First-principles data

compound  space group  method  abs. cross section per particle volume (small sphere in water, 400–700 nm) [μm²/μm³]  abs. cross section per particle volume (small sphere in water, 700–1350 nm) [μm²/μm³]
LaNb2Ru2  I4/mmm  DFT (r2SCAN)  9.8  5.0
Ru4PdAl5  P4/mmm  DFT (r2SCAN)  23  7.6
SrMg2ZnSi  I4mm  DFT (r2SCAN)  17  5.9
Y3RuIn3Sn2  P-62m  DFT (r2SCAN)  9.3  3.7